First-principles data

r2SCAN molecular dynamics predicts that the carbon recoil atom in SiC (carborundum) (space group No. 216) (184-atom simulation box at 0 K, individual trajectory at recoil energy 29.7 eV, 4 bonded Si neighbours, impulse along [-0.08 -1 -0.75] at 33° to the direction towards one of them, C atom 3.0 Å forward along the recoil axis and 0.5 Å off it) has a number of carbon vacancies remaining of 0.00, a number of silicon vacancies remaining of 0.00, a number of surviving interstitials, off-site atoms and antisites of 1, a number of atoms relocated to another lattice site of their own species of 1 and a final displacement of the primary knock-on atom of 2.9 Å.